LaV6Sn6 [P6/mmm, #191] was studied in BLYP (remark: doubtful: it includes the strain energy of another functional's geometry), where its ΔEf equals 0.1 eV per atom.
Within DFT (PBEsol), La3GaB [C2/m, #12] is found to have a ΔEf of -0.2 eV per atom.
Within HSE06 hybrid DFT, Ti4SnBiN2 [P-6m2] (remark: doubtful: it includes the strain energy of another functional's geometry) is found to have a ΔEf of -1.0 eV per atom.
Within rev-vdW-DF2, ordered Hf0.25Zr0.75S2 [R-3m, #166] is found to have a ΔEf of -1.7 eV per atom.
Within r2SCAN meta-GGA, ordered Cd0.75Mg0.125Zn0.125S0.75Se0.25 [Fmm2, #42] is found to have a ΔEf of -0.9 eV per atom.
Ba2HgO2Br2 [C2/m, #12] was studied in WC (remark: doubtful: it includes the strain energy of another functional's geometry), where its ΔEf equals -2.0 eV per atom.
Within r2SCAN-L, NbW3Ni4Ge4 [Pm] (remark: doubtful: it includes the strain energy of another functional's geometry) is found to have a ΔEf of -0.1 eV per atom.
Within TM, Nb2MnPd [P4/mmm, #123] (remark: doubtful: it includes the strain energy of another functional's geometry) is found to have a ΔEf of -0.2 eV per atom.